Simulation summary

1. ordered CdS$_{0.25}$Se$_{0.75}$ (space group Pmn2$_{1}$), $\mathrm{Te_{Se}}$ center (site 1 of 2), 1 out of 12: SevenNet-0 (machine-learned potential) substitution energy E$_{sub}$ 0.37 eV
2. Y$_{5}$Ir$_{3}$ (space group P6$_{3}$/mcm), $\mathrm{Lu_{Y}}$ center (14-fold site), 1 out of 20: hybrid DFT (HSE06) substitution energy E$_{sub}$ -0.18 eV
3. CrAuSe$_{4}$ (space group P2/m), $\mathrm{Mo_{Cr}}$ center, 1 out of 4: r2SCAN+rVV10 (remark: doubtful: it includes the strain energy of another functional's geometry) substitution energy E$_{sub}$ 1.11 eV
4. ordered MoS$_{1.75}$Te$_{0.25}$ (space group P3m1), $\mathrm{In_{Mo}}$ center (site 4 of 4), 1 out of 12: vdW-DF2 (remark: doubtful: it includes the strain energy of another functional's geometry) substitution energy E$_{sub}$ 3.52 eV